{"formula": "RaNb5O8", "sg": "P4/m", "xc": "r²SCAN", "absorptive part of the interband relative permittivity at 0.5 eV": 8.4, "absorptive part of the interband relative permittivity at 0.75 eV": 3.9, "absorptive part of the interband relative permittivity at 1 eV": 3.6, "absorptive part of the interband relative permittivity at 1.25 eV": 4.1, "absorptive part of the interband relative permittivity at 1.5 eV": 4.3, "absorptive part of the interband relative permittivity at 2 eV": 13}
{"formula": "BaRh4Bi12", "sg": "Im-3, #204", "xc": "r2SCAN+rVV10", "DOS at the Fermi level [per eV per atom]": 0.57}
{"formula": "Ba4SrIn2", "sg": "R-3m, #166", "xc": "r²SCAN", "relative change in magnetic moment per unit volumetric strain, (dM/M)/(dV/V)": 0.25, "bulk modulus (K) [GPa]": 16.9}
{"formula": "titanium(II) selenide (TiSe)", "sg": "P2_1/m, #11", "xc": "r2SCAN+rVV10", "avg. Bader charge (Ti) [e]": 1.17, "avg. Bader charge (Se) [e]": -1.17}
{"formula": "BiNiB3O7", "sg": "Aem2", "xc": "r2SCAN+U", "average electron effective mass [m_0]": 0.73}
{"formula": "MnFeF4", "sg": "P2_1/c, #14", "xc": "r2SCAN+U", "density-of-states mass of conduction electrons [m_0]": 0.53, "effective density of states for electrons at room temperature [cm^-3]": 9.6e+18, "ΔE to next CB (same spin) [eV]": 0.63, "effective mass of holes [m_0]": 22, "hole density-of-states effective mass [m_0]": 19, "300 K effective density of valence-band states NV [cm^-3]": 2.1e+21}
{"formula": "LiBa2PaS5", "sg": "Cmc21", "xc": "r2SCAN+rVV10", "calculated minimum direct band gap [eV]": 1.68, "calculated band gap including spin-orbit coupling [eV]": 1.35}
{"formula": "C12H22ClNO4", "sg": "P2_1, #4", "xc": "r2SCAN+rVV10 shifted to the HSE06 gap", "E_onset (direct absorption, α = 1/μm) [eV]": 6.37, "calculated onset–gap separation (E_onset − E_gap) [eV]": 0.07, "E_onset (direct absorption, α = 10/μm) [eV]": 8.04, "linear absorption coefficient (direct transitions, 589 nm) [per μm]": 0.00, "ideal solar conversion efficiency of a 0.5 micron thick PV cell without phonon-assisted absorption [%]": 0.0}